Calculated properties

crystal & system & method & newly formed Ge–Br bond distance in the product state [Å] \\
\hline
Ge(111) surface with each topmost Ge atom bonded to one H atom & etch step (*Ge)3GeH + Br2(g) → (*Ge)3GeBr + HBr(g) (Br2 replacing H), 1.25 nm² cell & r2SCAN+rVV10 & 2.36 \\